Simulation summary

We ran PBEsol on YNiGa2 (R-3m) (on the lattice of YNiSi2) and found that its product of resistivity and electron mean free path in the ab plane is 10.36 10⁻¹⁶ Ω m² and its ρλ product along [001] is 29.29 10⁻¹⁶ Ω m². We ran PBEsol on TiWGeSi₃ (No. 99) and found that its product of resistivity and electron mean free path in the ab plane is 12.44 10⁻¹⁶ Ω m², its ρλ product along [001] is 20.46 10⁻¹⁶ Ω m², its polycrystalline Poisson's ratio ν (Hill average) is 0.196, its longitudinal acoustic velocity (polycrystalline average) is 6.835 km s⁻¹, its transverse acoustic velocity vT in polycrystalline form is 4.205 km s⁻¹ and its θD from the mean sound velocity is 573.3 K. We ran PBEsol on Ti₂Zn₂C (No. 166) and found that its product of resistivity and electron mean free path in the ab plane is 16.42 10⁻¹⁶ Ω m², its ρλ product along [001] is 27.71 10⁻¹⁶ Ω m², its polycrystalline Poisson's ratio ν (Hill average) is 0.329, its longitudinal acoustic velocity (polycrystalline average) is 5.536 km s⁻¹, its transverse acoustic velocity vT in polycrystalline form is 2.796 km s⁻¹ and its θD from the mean sound velocity is 390.3 K. We ran r2SCAN on WPt2Ni (I4/mmm) and found that its product of resistivity and electron mean free path in the ab plane is 9.766 10⁻¹⁶ Ω m² and its ρλ product along [001] is 18.69 10⁻¹⁶ Ω m². We ran PBEsol on Cu₃Rh₂Pt (No. 156) and found that its product of resistivity and electron mean free path in the ab plane is 5.553 10⁻¹⁶ Ω m², its ρλ product along [001] is 10.27 10⁻¹⁶ Ω m², its polycrystalline Poisson's ratio ν (Hill average) is 0.319, its longitudinal acoustic velocity (polycrystalline average) is 5.239 km s⁻¹, its transverse acoustic velocity vT in polycrystalline form is 2.699 km s⁻¹ and its θD from the mean sound velocity is 383.6 K. When Pd₂AuCu (No. 123) is calculated with PBEsol, the product of resistivity and electron mean free path in the ab plane is 7.787 10⁻¹⁶ Ω m² and the ρλ product along [001] is 12.15 10⁻¹⁶ Ω m². When HfNb3 (P4/mmm) is calculated with PBEsol, the product of resistivity and electron mean free path in the ab plane is 4.652 10⁻¹⁶ Ω m² and the ρλ product along [001] is 4.179 10⁻¹⁶ Ω m². When niobium trialuminide (No. 123) is calculated with PBEsol, the product of resistivity and electron mean free path in the ab plane is 8.970 10⁻¹⁶ Ω m² and the ρλ product along [001] is 14.60 10⁻¹⁶ Ω m². When ordered Mg₀.₅Cd₀.₅Cu (No. 139) (using the MgAgCu₂ cell parameters) is calculated with r2SCAN, the product of resistivity and electron mean free path in the ab plane is 8.954 10⁻¹⁶ Ω m² and the ρλ product along [001] is 8.127 10⁻¹⁶ Ω m². We ran PBEsol on Zr₂CSn (No. 166) (using the Ti₂CSn cell parameters) and found that its product of resistivity and electron mean free path in the ab plane is 12.63 10⁻¹⁶ Ω m² and its ρλ product along [001] is 16.44 10⁻¹⁶ Ω m². When Sc₂SbS (No. 166) is calculated with SOGGA, the product of resistivity and electron mean free path in the ab plane is 12.74 10⁻¹⁶ Ω m² and the ρλ product along [001] is 35.25 10⁻¹⁶ Ω m². We ran PBEsol on TiNb2CN2 (P-3m1) and found that its product of resistivity and electron mean free path in the ab plane is 6.494 10⁻¹⁶ Ω m², its ρλ product along [001] is 6.636 10⁻¹⁶ Ω m², its polycrystalline Poisson's ratio ν (Hill average) is 0.242, its longitudinal acoustic velocity (polycrystalline average) is 8.810 km s⁻¹, its transverse acoustic velocity vT in polycrystalline form is 5.137 km s⁻¹ and its θD from the mean sound velocity is 779.6 K. When YVN₂ (No. 166) is calculated with r2SCAN, the product of resistivity and electron mean free path in the ab plane is 12.68 10⁻¹⁶ Ω m² and the ρλ product along [001] is 18.32 10⁻¹⁶ Ω m². We ran r2SCAN on BaScAu₂ (No. 123) and found that its product of resistivity and electron mean free path in the ab plane is 12.43 10⁻¹⁶ Ω m² and its ρλ product along [001] is 10.63 10⁻¹⁶ Ω m². When MgGe₂ (No. 166) is calculated with PBEsol, the product of resistivity and electron mean free path in the ab plane is 23.25 10⁻¹⁶ Ω m² and the ρλ product along [001] is 12.10 10⁻¹⁶ Ω m². We ran PBEsol on WNi₂Au (No. 123) (using the WNi₂Cu cell parameters) and found that its product of resistivity and electron mean free path in the ab plane is 7.411 10⁻¹⁶ Ω m² and its ρλ product along [001] is 10.40 10⁻¹⁶ Ω m². When Au₂AgIn (No. 123) is calculated with r2SCAN, the product of resistivity and electron mean free path in the ab plane is 8.381 10⁻¹⁶ Ω m² and the ρλ product along [001] is 10.03 10⁻¹⁶ Ω m². When α-Ti (P63/mmc) is calculated with r2SCAN, the product of resistivity and electron mean free path in the ab plane is 12.99 10⁻¹⁶ Ω m² and the ρλ product along [001] is 10.47 10⁻¹⁶ Ω m². We ran PBEsol on HfCuIn (P63/mmc) and found that its product of resistivity and electron mean free path in the ab plane is 18.87 10⁻¹⁶ Ω m², its ρλ product along [001] is 4.986 10⁻¹⁶ Ω m², its polycrystalline Poisson's ratio ν (Hill average) is 0.306, its longitudinal acoustic velocity (polycrystalline average) is 4.178 km s⁻¹, its transverse acoustic velocity vT in polycrystalline form is 2.208 km s⁻¹ and its θD from the mean sound velocity is 281.9 K. When La2Au (R-3m) is calculated with r2SCAN, the product of resistivity and electron mean free path in the ab plane is 12.16 10⁻¹⁶ Ω m² and the ρλ product along [001] is 16.91 10⁻¹⁶ Ω m². When YZrC₂ (No. 123) (using the YZrN₂ cell parameters) is calculated with r²SCAN+D3(BJ), the product of resistivity and electron mean free path in the ab plane is 9.261 10⁻¹⁶ Ω m² and the ρλ product along [001] is 9.335 10⁻¹⁶ Ω m². When VTa₃ (No. 123) is calculated with r2SCAN, the product of resistivity and electron mean free path in the ab plane is 4.326 10⁻¹⁶ Ω m² and the ρλ product along [001] is 4.148 10⁻¹⁶ Ω m². When TiCoAl (No. 107) (-1% strain applied along the [001] axis) is calculated with r2SCAN, the product of resistivity and electron mean free path in the ab plane is 12.31 10⁻¹⁶ Ω m² and the ρλ product along [001] is 14.24 10⁻¹⁶ Ω m². When CaLa2Mg (P4mm) (on the lattice of CaLa2Zn) is calculated with PBEsol, the product of resistivity and electron mean free path in the ab plane is 13.82 10⁻¹⁶ Ω m² and the ρλ product along [001] is 19.76 10⁻¹⁶ Ω m². When Y₂Ga (No. 139) is calculated with r2SCAN, the product of resistivity and electron mean free path in the ab plane is 15.16 10⁻¹⁶ Ω m² and the ρλ product along [001] is 36.81 10⁻¹⁶ Ω m². When Ba₂Cu₃ (No. 166) is calculated with PBEsol, the product of resistivity and electron mean free path in the ab plane is 22.34 10⁻¹⁶ Ω m², the ρλ product along [001] is 19.48 10⁻¹⁶ Ω m², the polycrystalline Poisson's ratio ν (Hill average) is 0.304, the longitudinal acoustic velocity (polycrystalline average) is 3.065 km s⁻¹, the transverse acoustic velocity vT in polycrystalline form is 1.627 km s⁻¹ and the θD from the mean sound velocity is 180.3 K. When fcc iridium ((111) in-plane biaxial strain of +1.6%) is calculated with PBEsol, the product of resistivity and electron mean free path in the ab plane is 3.676 10⁻¹⁶ Ω m², the ρλ product along [001] is 3.862 10⁻¹⁶ Ω m², the E(ε) − E(0) is 17.74 meV per atom and the mean in-plane stress (negative in compression) is 12.16 GPa. When Ni₃In₂Ag (No. 191) is calculated with PBEsol, the product of resistivity and electron mean free path in the ab plane is 11.40 10⁻¹⁶ Ω m², the ρλ product along [001] is 7.071 10⁻¹⁶ Ω m², the polycrystalline Poisson's ratio ν (Hill average) is 0.345, the longitudinal acoustic velocity (polycrystalline average) is 4.482 km s⁻¹, the transverse acoustic velocity vT in polycrystalline form is 2.182 km s⁻¹ and the θD from the mean sound velocity is 287.3 K. We ran r2SCAN on HfZn₂Si (No. 123) and found that its product of resistivity and electron mean free path in the ab plane is 11.45 10⁻¹⁶ Ω m² and its ρλ product along [001] is 15.84 10⁻¹⁶ Ω m². When SrMgInZn (No. 160) (using the SrMgAgZn cell parameters) is calculated with PBEsol, the product of resistivity and electron mean free path in the ab plane is 13.84 10⁻¹⁶ Ω m² and the ρλ product along [001] is 17.91 10⁻¹⁶ Ω m². When titanium(III) nitride (No. 194) (initially wurtzite) is calculated with r2SCAN, the product of resistivity and electron mean free path in the ab plane is 9.559 10⁻¹⁶ Ω m², the ρλ product along [001] is 7.205 10⁻¹⁶ Ω m² and the energy relative to the rock-salt phase is 110.0 meV per atom. When Mo₂VRh (No. 123) (using the Ta₂VRh cell parameters) is calculated with PBEsol, the product of resistivity and electron mean free path in the ab plane is 7.948 10⁻¹⁶ Ω m² and the ρλ product along [001] is 9.009 10⁻¹⁶ Ω m².